Computed values

Calculations on an O atom (bonded to 4 Zn; 3.19 Å from the defect) at an O vacancy (charge 0; the missing O was bonded to 1 In and 3 Zn; nearest metals In at 1.7 Å, Zn at 1.8 Å, Zn at 2.1 Å, Zn at 2.5 Å and In at 3.3 Å) in a-InZnO (In:Zn = 1:3) with DFT (r2SCAN) (remark: such values missed their lab check; a learned potential made the glass; it may ionize in a larger cell) yield an oxygen-17 quadrupolar coupling C_Q of -1.88 MHz and an electric field gradient asymmetry parameter of 0.56.

With DD-PBE0 on HSE06 geometries, we obtain for W on In's site next to a vacancy of In in bixbyite In2O3 [Ia-3] (charge +1, spin 1/2, on the In site with 6 O at a mean 2.18 Å and the In site with 6 O at a mean 2.19 Å, about C1 symmetry, nucleus: In with 6 O at 2.11 to 2.22 Å, 2.16 Å from the atom with the most spin) (remark: this charge is never the stable one) an e²Qq/h of ¹¹⁵In of -107 MHz and a net spin within the atom's Voronoi cell of -0.006 electrons.

With HSE06 (partly with r2SCAN force constants) + T-matrix, we obtain for an Al_C center in cubic diamond (C) (q = +1, 2 unpaired spins) (remark: not checked against measurements; leaves out scattering by the defect's spin or reorientation; rough, as its spin state depends on the k-points) a lowest resonance frequency of phonon scattering from scattering phase shifts, sharp and broad resonances alike of 10 THz.

Calculations on the ALD surface step CH3OH* + Cl* → CH3O* + HCl* on Mo(321) with 7.2 nm⁻² of preadsorbed Cl (in-plane cell area 1.11 nm²) with rev-vdW-DF2 (remark: this method missed its lab check on clean surfaces' barriers; the barrier may be too high, as the path starts above the reactants' lowest state) yield an activation energy relative to the separately adsorbed reactants of 1.08 eV and a reverse reaction barrier with respect to separately adsorbed products of 0.24 eV.

Calculations on an ordered monolayer of the thiol C6HF5S (R-SH → RS* + ½ H2, R = pentafluorophenyl) on adsorbate-free Al(111) surface (4.15 molecules per square nanometre, with 2 in the computational cell) with BEEF-vdW on rev-vdW-DF2 geometries (remark: this kind of calculation missed its lab check; such changes were mostly too negative; a thicker slab binds a little more weakly) yield a WF shift vs. uncoated substrate of 1.20 eV.

With hybrid DFT (HSE06), we obtain for Sc_Hf-N_O in monoclinic HfO2 (charge -1, spin 1/2, on the O site with 4 Hf at a mean 2.20 Å, about C1 symmetry, nucleus: O with 2 Hf at 2.04 to 2.10 Å and 1 Sc at 2.07 Å, 2.63 Å from the atom with the most spin, mean of 2 alike) (remark: this charge is never the stable one; the sign means little, as η is near 1) a ¹⁷O NQCC of -0.94 MHz and an asymmetry parameter η of 0.98.

With ωB97M-V/SMD//B3LYP-D4, we obtain for the cleavage of the Si-N bond in Si(OH)3-NHSi(OH)3 (Si3N4 cluster model) by aqueous F⁻ in the presence of NH4⁺ (explicit solvation by 3 extra waters, 1 molar etchant in preassociated form, associative channel) (remark: this method missed its lab check) an electronic energy ΔE of the prereaction complex referenced to the free reactants of -77.1 kJ/mol, an electronic energy of the first saddle point (Si–F bond formation) measured from the separated reactants of -51.7 kJ/mol, an electronic energy change from the separated reactants to the first intermediate (adduct) of -62.6 kJ/mol, an electronic energy ΔE of the second TS (transfer of H) measured from the separated reactants of -40.4 kJ/mol, a relative electronic energy of the second intermediate (adduct, separated reactants set to zero) of -80.4 kJ/mol and an electronic energy of the silicon–nitrogen bond cleavage transition state (TS3) referenced to the infinitely separated reactants of -67.3 kJ/mol.

With PW6B95-D3(BJ)//ωB97X-D3(BJ), we obtain for the reactant complex of the gas-phase protolysis SiH2(N(CH3)2)(OH) + H2O → SiH(N(CH3)2)(OH)2 + H2 (multiplicity = 1) (remark: not checked against measurements) a H(298 K) − ΣH(free reactants, 298 K) of -23.1 kJ/mol.

Calculations on a C atom (bonded to 3 C and Hf; one of 2 alike) of intact adsorbed Hf(MeCp)2Me(OMe) on amorphous SiO2 with 4.1 F per nm² (coverage 0.69 per nm²) with HSE06 ΔSCF on r2SCAN+rVV10 geometries (remark: its lab check passed, but had no case like this; one small patch, and a learned potential made the glass; the surface is metastable, as it has a lower form; partly dissociated, with a bond stretched by over 18%) yield a C 1s BE (vs. E_vac of the adsorbate-free surface, one-point calibration to experiment) of 290.64 eV.

Calculations on the aqueous cleavage of the Ge-Ge bond of GeH2-Ge on an edge of a ten-atom cage cut from germanium and capped with H, as on a (100) face (a cluster model of germanium) by HF (3 additional explicit water molecules, 1 M etchant, direct pathway without adduct formation) with LC-ωPBE-D3(BJ)/SMD//B3LYP-D4 (remark: this method missed its lab check; ωB97M-V's barriers for Ge and SiGe are far above those from measured etch rates) yield a largest free energy barrier at 25 °C measured from the reactants or any preceding minimum of 176.5 kJ/mol and a log10(k_Eyring/s⁻¹) per bond at 25 °C with 1 mol/L etchant of -18.1.

Calculations on a Si₂Ge≡Ge• centre near the SiO2/relaxed Si0.5Ge0.5(001) interface (1.4 Å into the Si0.5Ge0.5 from interface 1, total charge 0, reaction: Ge-Cl + H2O → Ge-OH + HCl) with r2SCAN+rVV10 (remark: one path at one site in one model; an end point may not be fully relaxed; more than one step, with one saddle converged; not checked against measurements) yield a barrier for the forward reaction of 0.85 eV.

With harmonic transition-state theory on optB88-vdW//rev-vdW-DF2, we obtain for the reaction Rh(acac)(cod)* → Rh(cyclo[CCH2CH2CHCHCH2CH2CH])(acac)* + H* on Rh(100) (acac: acetylacetonate, cod: 1,5-cyclooctadiene) (remark: the same calculation in rev-vdW-DF2 missed its lab check on barriers) a log10 k_f(200 °C) in s⁻¹ of 12.0, a log10 k_f(300 °C) in s⁻¹ of 12.2, a log10 k_f(400 °C) in s⁻¹ of 12.3, a base-10 logarithm of the per-site reverse rate constant in s⁻¹ at 300 °C and unit coverages of 6.0 and a log₁₀ of the surface reaction probability per collision from the gas phase at 300 °C of 0.0.

With DFT-PBEsol, we obtain for Mg/W co-substituted Pca2₁ Hf0.5Zr0.5O2 (Mg on 6.25% of cation sites, W on 6.25% of cation sites) (zero stress, single Hf14Zr14Mg2W2O64 SQS, lowest-energy unconstrained switching path found, 32 f.u. reversed) (remark: not checked against measurements) a transition-state energy for polarization switching, relative to the initial polar state of 34.5 meV per formula unit.

With DFT (r2SCAN), we obtain for an O atom (bonded to 4 In; to 2 In and 1 Ga without the defect; 2.11 Å from the defect) at an O vacancy with one H 3.9 Å away (charge -1; as H on metal; the missing O was bonded to 2 In and 1 Ga; the metals nearest to the vacant site are In at 1.6 Å, In at 2.0 Å, In at 2.9 Å, In at 3.5 Å and Ga at 3.5 Å) in amorphous InGaZnO4 of low density (5.24 g/cm³) (remark: not checked against measurements; a learned potential made the glass; metals trap two of the electrons, and in HSE06 such forms are almost never as stable as charge +1; without the cell's charged background, about 0.2 eV higher per unit of positive charge; with the core hole its sign may differ) an O 1s binding energy shift without final-state effects, relative to the O average in the defect-free film of -0.08 eV and an O 1s binding energy shift in the initial-state approximation, relative to the same atom without the defect of -0.15 eV.

Calculations on a near-interfacial O vacancy in the am-Al2O3/SnO(001) heterostructure (a-Al2O3, distance to interface 2: 6.1 Å, site coordination: 3 Al, E_F = E_VBM(SnO), reference: O2 molecule) with HISS (remark: one site in one model; not converged with the cell's size; not checked against measurements) yield a formation energy for a defect charge of 0 of 6.26 eV.

With optB88-vdW//rev-vdW-DF2, we obtain for Al(CH3)3 on Al-terminated Al3Ti(110) with 17.1 preadsorbed Al atoms per nm² (in-plane cell area 1.4 nm²) (remark: the same calculation in rev-vdW-DF2 missed its lab check on clean surfaces; an adsorbed state may be short-lived) an adsorption energy relative to that on the clean surface (positive = destabilized) of 0.09 eV.

Calculations on a C atom (bonded to 2 H, O and C; one of 5 alike) of intact adsorbed Ta(OEt)5 on hydroxylated (0001) surface of α-Al2O3 with a bridging OH density of 15.3 nm⁻² (coverage = 0.73/nm2) with r2SCAN on r2SCAN+rVV10 geometries yield a ground-state q_Bader(C) of 0.56 e, a q_Bader(C) with the core hole (hole charge included) of -0.57 e, a gain in QTAIM electron population of the adsorbate due to the core hole (exaggerates the charge transfer) of 0.09 and a difference between the highest and lowest initial-state C 1s shifts of like atoms of 0.43 eV.

With r2SCAN ΔSCF on r2SCAN+rVV10 geometries, we obtain for a C atom (in C4H12NSi; bonded to 3 H and Si; one of 2 alike) of reacted SiMe3(NMe2) (split into C4H12NSi (on C and Si) and CH3 (on Si)) on bare 4H-SiC(11-20) (coverage 0.93 per nm²) (remark: its lab check passed, but had no case like this; other products may be lower) a C 1s BE (vs. E_vac of the adsorbate-free surface, one-point calibration to experiment) of 290.05 eV, a C 1s CLS relative to the substrate component of 2.25 eV, a C 1s XPS shift due to initial-state effects, measured from the substrate's own peak of 0.70 eV and a final-state contribution to the C 1s core-level shift relative to the substrate peak of 1.55 eV.

With DFT (r2SCAN), we obtain for an O atom (bonded to 1 Ga and 3 Zn; to 1 Ga and 2 Zn without the defect; 3.72 Å from the defect) at interstitial H (charge -1; as a hydroxyl; nearest metals Zn at 2.4 Å, Zn at 2.5 Å, Zn at 2.6 Å, Zn at 2.6 Å and Zn at 2.8 Å) in a-GaZnO (Ga:Zn = 1:5) (remark: not checked against measurements; a learned potential made the glass; it may ionize in a larger cell; metals trap two of the electrons, and in HSE06 such forms are almost never as stable as charge +1; includes a lasting rearrangement of the glass; without the cell's charged background, about 0.2 eV higher per unit of positive charge; with the core hole its sign may differ) an O 1s binding energy shift without final-state effects, relative to the O average in the defect-free film of 0.34 eV and an O 1s binding energy shift in the initial-state approximation, relative to the same atom without the defect of 0.73 eV.

Calculations on O at a vacancy trap on the Ta sublattice of Ta4N5 [I4/m] (O at Ta vacancy, 3 Ta and 1 N neighbours, host N displaced off lattice sites, vacancy formation included, O2 gas and elemental Ta references) with PBEsol on rescaled r2SCAN geometries (remark: not checked against measurements) yield a heat of solution without zero-point correction of 2.76 eV and a ZPE-corrected solution energy (ZPE from r2SCAN) of 2.80 eV.

Calculations on a shorted Hf0.5Zr0.5O2-based FeCAP (Pca21 phase, (111) orientation) with Pt(111) electrodes (6 cation planes thick, ordered alloy, fcc Pt strained to fit the film, abrupt single-domain model, polarization counted from cubic fluorite, with 1/2 O removed and 1/2 N added for each outermost cation at its top interface, polarized away from the top interface) with r2SCAN+rVV10 (remark: not checked against measurements) yield an E_z in the film (+z along the out-of-plane polarization) of 1.7 MV/cm.

Calculations on a surface Ir atom (bonded to 9 Ir, and to C and Co of the adsorbate; 0.3 Å above the adsorbate-free surface's top heavy atom; one of 2 alike) beside reacted dicobalt hexacarbonyl tert-butylacetylene (split into C10H9Co2O4 (on Ir), 2 × CO (on Ir) and H (on Ir)) on bare Ir(111) slab (coverage = 0.63/nm2) with RPBE ΔSCF on r2SCAN+rVV10 geometries (remark: its lab check passed, but had no case like this; other products may be lower) yield an Ir 4f7/2 core-level binding energy (CLBE, Fermi-level reference, aligned to one measured peak) of 61.02 eV and an Ir 4f7/2 CLS relative to the substrate component of 0.21 eV.

Calculations on a C atom (bonded to 3 H and C; C-C 1.53 Å; one of 3 alike) of intact adsorbed Hf(NEtMe)4 on Ru(0001) with a quarter monolayer of atomic oxygen adsorbed at hcp hollows in a (2×2) arrangement (coverage = 0.57/nm2) with RPBE ΔSCF on r2SCAN+rVV10 geometries (remark: not checked against measurements; the hole is probably overscreened in this small cell; a charge-transfer final state, so the main line may lie higher) yield a core-level C 1s binding-energy shift (relative to C bonded to 3 H and C in gaseous Hf(NEtMe)4, after adding the adsorbate-free surface's work function) of 0.64 eV.

With r2SCAN on HSE06 geometries, we obtain for a Ru_Zn center in ZnO (charge 0, spin 2, about Cs symmetry, nucleus: Ru with 4 O at 2.08 to 2.21 Å, part of the defect and with the most spin) (remark: transition-metal guests' couplings missed their lab check; the orbital term is left out, and may be large) a ¹⁰¹Ru isotropic hyperfine constant of 82.7 MHz and a ¹⁰¹Ru anisotropic hyperfine constant b (A∥ = a + 2b) of -8.90 MHz.

Calculations on a Zn atom (bonded to 4 O; 3.72 Å from the defect) at interstitial H (charge -1; as H on metal; nearest metals Zn at 1.6 Å, Zn at 1.9 Å, In at 2.2 Å, Zn at 3.0 Å and In at 3.4 Å) in amorphous In-Zn oxide (In:Zn = 1:2) with DFT (r2SCAN) (remark: such values missed their lab check; a learned potential made the glass; usually not the lowest form at this charge) yield a nuclear quadrupole coupling constant C_Q of ⁶⁷Zn of 21.9 MHz and an electric field gradient asymmetry parameter of 0.87.

With HSE06 on r2SCAN geometries, we obtain for BAs (F-43m) with 3.12% of the B atoms replaced by Cd (1.1×10²¹ cm⁻³) (periodic dopants in charge state q = 0, undoped lattice parameters from r2SCAN, w/o SOC) (remark: not checked against measurements; its carriers are neither clearly free nor bound) a band velocity ratio to the undoped crystal, valence band, unfolded from the dopant superlattice, at the one-hole-per-dopant level of 0.90, a surviving spectral weight of the unfolded band (VB, at the energy for 1 hole/dopant) of 54 %, a Cd share of the valence band at the Fermi level for one hole per dopant of 10 % and an undoped-host share of the valence band on the replaced atom at the Fermi level for one hole per dopant of 1.4 %.

Calculations on NH3-mediated hydrolytic cleavage of the Si–Si bond of the silicon model cluster SiH2(OH)-SiH3 in water (with 3 extra explicit water molecules and 1 M etchant, via an associative route) with PBE0-D3(BJ)/SMD//B3LYP-D4 (remark: this method missed its lab check) yield a free energy of the pre-reaction complex with respect to the isolated reactants at 25 °C of 10.5 kJ/mol, a Gibbs free energy of the first transition state (Si-O bond formation and H transfer) relative to the separated reactants at 25 °C of 44.4 kJ/mol, a Gibbs free energy at 25 °C of adduct intermediate Int1 referenced to the infinitely separated reactants of 40.6 kJ/mol, a G_rel of the second TS (Si–Si bond rupture, 25 °C, zero at the isolated reactants) of 52.7 kJ/mol, a ΔG(separated reactants → Int2) at 25 °C, with the bond cleaved and a new substituent on the central atom of 27.9 kJ/mol and a Gibbs free energy change at 25 °C from the isolated reactants to the third transition state (transfer of hydrogen) of 27.4 kJ/mol.

With PBEsol on r2SCAN+rVV10 geometries, we obtain for perovskite-phase BaZrO3 with Si occupying 1 of the Zr sites in 8 formula units (stress-free, space group Cm, pseudocubic axes a ≤ b ≤ c) (remark: not checked against measurements; its symmetry isn't settled) an average Born effective charge of Ba along the a axis of 2.76 e, an average Born effective charge of Ba along the b axis of 2.76 e, a mean barium Born dynamical charge along c of 2.76 e, an average Born effective charge of Zr along the a axis of 6.02 e, an average Born effective charge of Zr along the b axis of 6.02 e and a mean zirconium Born dynamical charge along c of 6.02 e.

With r2SCAN molecular dynamics, we obtain for the Se recoil in WSe2 (2H, bonded to 3 W, 150-atom periodic cell, 0 K, lattice optimised with r2SCAN+rVV10, four-index PKA direction [-1 0.04 0.96 0.42], 4° from the closest bond, path 0.2 Å from the W atom lying 2.5 Å ahead) (remark: not checked against measurements) a stored energy E_stored of the relaxed displacement damage from a primary knock-on atom of 35.7 eV of 9.05 eV.

Calculations on a Pd_Pt center in PtAl2 [Fm-3m] (rich limits from the elemental reference phases or the onset of spontaneous vacancy formation, neglecting secondary compound phases) with DFT (r2SCAN) (remark: not checked against measurements) yield a defect formation energy of dissolved Pd, Pt-rich chemical potentials, bulk Pd reference of 1.00 eV and a defect formation energy of dissolved Pd, Al-rich chemical potentials, bulk Pd reference of -1.90 eV.

With DFT (r2SCAN), we obtain for Ba/Ta co-substituted Pca2₁ ZrO2 (Ba on 6.25% of cation sites, Ta on 12.5% of cation sites) (fully relaxed at zero stress, one Zr26Ta4Ba2O64 special quasirandom structure, uniform switching path that exchanges the polar and spacer layers) (remark: the same calculation in r2SCAN+rVV10 missed its lab check; real films switch at far lower fields) an E_c (intrinsic, max. path slope, forward) of 8.6 MV/cm and an E_c,int from the path's maximum slope, backward direction of 7.8 MV/cm.

With DD-PBE0 on HSE06 geometries, we obtain for Be on Al's site next to Ti on Al's site in wurtzite AlN [P63mc] (charge -1, spin 1/2, about Cs symmetry, nucleus: Ti with 5 N at 1.91 to 2.74 Å, part of the defect and with the most spin) a net spin within the atom's Voronoi cell of 0.873 electrons.